Computed values

HfNiCu2 [Pmmn], (010) surface, no spin by DFT-r2SCAN -> surface energy per unit area 1.94 J/m²
cubic GaIn3Ni4Ta4 [P-43m], (221) facet, spin polarization neglected by DFT-PBEsol (remark: may be polar) -> surface energy per unit area 2.31 J/m²
cubic BePt [P213], (211) facet by DFT-r2SCAN -> surface energy per unit area 1.91 J/m²
rhombohedral Al3Ca [R-3m], (02-21) facet by DFT-r2SCAN -> surface energy per unit area 0.93 J/m²